Calculated properties

| formula | symmetry | system | functional | remark | surface energy [J/m2] |
|---|---|---|---|---|---|
| Ta3W5 | P4/mmm | (110) surface, 11.3 Å film | HISS | doubtful: it includes the strain energy of another functional's geometry | 3.63 |
| Na2Li2SrP2 | R-3m, #166 | (11-20)-oriented surface, 8.8 Å thick film | rev-vdW-DF2 | doubtful: it includes the strain energy of another functional's geometry | 0.76 |